2H-TaSe2, point defect Sr_Ta, on 1 of 8 sublattice sites
functional: optB88-vdW
remark: doubtful: it includes the strain energy of another functional's geometry
substitution energy: 1.30 eV

monoclinic Ti8C3N4 (C2/m), point defect P_C (site 2 of 2), on 1 of 6 sublattice sites
functional: MS0
remark: doubtful: it includes the strain energy of another functional's geometry
substitution energy: 2.02 eV

tetragonal Ti4N5 (titanium nitride) (I4/m), point defect W_Ti, on 1 of 16 sublattice sites
functional: DFT-r2SCAN
substitution energy: 2.59 eV

MnGaGe (P4/nmm), Si substituting for Ge, 1 in 8
functional: DFT-HSE06
remark: doubtful
substitution energy: 0.14 eV

CoPt2Ni9 (P4/mmm), Mn substituting for Pt, 1 in 8
functional: DFT-r2SCAN
substitution energy: -0.41 eV

GeSi7 (I-42m), Al substituting for Si (site 2 of 3), 1 in 28
functional: DFT (LDA)
remark: doubtful: it includes the strain energy of another functional's geometry
substitution energy: 0.91 eV

orthorhombic Ti-Co-Ni-Cu compound TiCoNiCu (Pmmm), point defect Pt_Ni, on 1 of 8 sublattice sites
functional: DFT-r2SCAN
substitution energy: -0.77 eV

Ba2Hg (I4/mmm), Au substituting for Hg, 1 in 9
functional: DFT-PBEsol
substitution energy: -0.11 eV

tetragonal Ba-Zn-Ga compound BaZn3Ga4 (P4/mmm), point defect Pb_Ga, on 1 of 16 sublattice sites
functional: DFT (LDA)
remark: doubtful: it includes the strain energy of another functional's geometry
substitution energy: 0.38 eV

rhombohedral Pt-Ag compound Pt3Ag4 (R3), point defect Mg_Ag (site 1 of 2), on 1 of 16 sublattice sites
functional: DFT-HSE06
substitution energy: -1.78 eV

tetragonal W-Mo-Al compound W2MoAl (P4_2/mmc), point defect In_Al, on 1 of 8 sublattice sites
functional: r²SCAN+SOC
remark: doubtful: it includes the strain energy of another functional's geometry
substitution energy: 1.82 eV

monoclinic Ca-Zn-In compound Ca3Zn8In3 (C2/m), point defect Si_In (8-fold site), on 1 of 6 sublattice sites
functional: DFT-PBEsol
substitution energy: 0.31 eV